Computed values

We ran r²SCAN on Aurivillius-phase La$_{2}$Bi$_{2}$Ti$_{3}$O$_{12}$ and found that its avg. Bader charge (La) is 2.17 e, its avg. Bader charge (Bi) is 1.99 e, its avg. Bader charge (Ti) is 2.32 e and its avg. Bader charge (O) is -1.27 e.

We ran r2SCAN+U on Ra2Cu3O4Br2 (I4/mmm) and found that its average volume per atom is 22.1 Å^3/atom.

We ran r²SCAN on Ba1 K1 O4 Ta1 (I4mm, No. 107) and found that its avg. Bader charge (K) is 0.83 e, its avg. Bader charge (Ba) is 1.57 e, its avg. Bader charge (Ta) is 2.99 e and its avg. Bader charge (O) is -1.35 e.

When Ca1 Mg14 Y1 (P-6m2, No. 187) is calculated with r²SCAN, the average Bader volume of Ca is 16.4 Å3, the average Bader volume of Y is 24.0 Å3 and the average Bader volume of Mg is 23.5 Å3.